Computed values

Al₂Eu₃Ge₄O₁₄ (space group P321) | PBE+U | E_form -2.78 eV/atom
H₂CdSnO₄ (space group Pm) | DFT (LDA) | E_form -1.54 eV/atom